{"formula": "bare Si(100), with buckled dimers (p(2×2))", "case": "Ti atom (in C6H18N3Ti; bonded to 3 N, and to Si of the surface) of the adsorbed product of the step Ti(NMe2)4 → Ti(NMe2)3* + NMe2*, coverage 0.85 per nm²", "xc": "r2SCAN ΔSCF on r2SCAN+rVV10 geometries", "remark": "not checked against measurements; the product may have lower forms; less sure, as electrons probably drifted into a level that the hole pulls down; less sure for a transition metal in a compound", "core-level Ti 2p3/2 binding-energy shift (relative to Ti bonded to 4 N in gaseous Ti(NMe2)4) [eV]": 0.13, "final-state (screening) part of the Ti 2p3/2 shift (relative to Ti bonded to 4 N in gaseous Ti(NMe2)4) [eV]": -2.21}